Calculated properties

Crystal; Space group; System; Theory; Remark; Axial ZFS DSS from the spin-spin interaction alone [MHz]; Magnitude of the transverse zero-field splitting from dipolar spin-spin coupling alone [MHz]
wurtzite AlN; P63mc; Al on N's site, charge +1, spin 3/2, about C3v symmetry; DFT-HSE06; "such values missed their lab check; not corrected for spin contamination; values under 150 MHz may be the supercell's"; -126; 0.00
4H-silicon carbide; P63mc, No. 186; As at the Si position neighboring a Si vacancy defect, 4H polytype, charge -1, spin 1, on the quasi-cubic site of Si and the quasi-cubic site of Si, about C1 symmetry; DD-PBE0 on HSE06 geometries; "such values missed their lab check; not corrected for spin contamination"; -2117; 553